Computed values

[LAK on r2SCAN geometries] amorphous InGaZnO4 (cooled at 270 K/ps), O atom (bonded to 3 In; 3.35 Å from the defect) at an O vacancy (charge +2; the missing O was bonded to 1 In and 2 Zn; nearest metals Zn at 2.6 Å, Zn at 2.7 Å, In at 3.1 Å, Zn at 3.5 Å and Ga at 3.6 Å) (remark: such values missed their lab check; a learned potential made the glass; includes a lasting rearrangement of the glass): ¹⁷O QCC (C_Q) = 5.11 MHz